Computed values

| compound | theory | remark | reaction enthalpy at 298 K [kJ/mol] | reaction entropy at 298 K and 1 bar [J/(mol K)] |
|---|---|---|---|---|
| the gas-phase reaction BH2Br → BBr + H2 | PBE0-D3(BJ) | not checked against measurements | 293.7 | 110 |